DFT results

formula & space group & method & result \\
\hline
Ni2Pt3O8 & C2/m & r²SCAN+U & E$_{form}$ -0.8 eV atom⁻¹ \\
S$_{4}$Se$_{2}$TiW$_{2}$ & P3m1, #156 & r²SCAN+rVV10 & colour parameter L* 64; color coordinate a* -1; b* -5; CIELAB chroma C* 6 \\
La$_{2}$NpRb$_{3}$S$_{6}$ & C2/m, #12 & r²SCAN+rVV10 & calculated minimum direct band gap 1.30 eV; calculated E$_{g}$^SOC 1.05 eV \\
La$_{4}$NS$_{3}$ & Cmmm, #65 & DFT-r2SCAN & second-order elastic constant C$_{11}$ 151 GPa; second-order elastic constant C$_{12}$ 36.4 GPa; second-order elastic constant C$_{13}$ 83.5 GPa; second-order elastic constant C$_{22}$ 200 GPa; second-order elastic constant C$_{23}$ 34.7 GPa; second-order elastic constant C$_{33}$ 151 GPa \\
AgAl$_{2}$Ni & P4/mmm, #123 & DFT-r2SCAN & energy width ΔE of the hyperbolic window 0.00 eV; mean imaginary dielectric constant ε₂ due to interband transitions at wavelengths of 800 to 2500 nm 9.1 \\
Ca$_{2}$Ga$_{2}$Ni$_{3}$ & C2/m, #12 & DFT-r2SCAN & imaginary dielectric function ε$_{2}$ (interband only) at 3 eV 10; imaginary dielectric function ε$_{2}$ (interband only) at 5 eV 4.2 \\
As$_{2}$Ca$_{4}$Se & Fd-3m, #227 & r²SCAN+rVV10 & average QTAIM charge of Ca 1.44 e; average QTAIM charge of As -2.10 e; average QTAIM charge of Se -1.58 e \\
Sc2AgAl2 & P4/mbm & DFT-r2SCAN & energy width ΔE of the hyperbolic window 0.00 eV; mean imaginary dielectric constant ε₂ due to interband transitions at wavelengths of 800 to 2500 nm 31 \\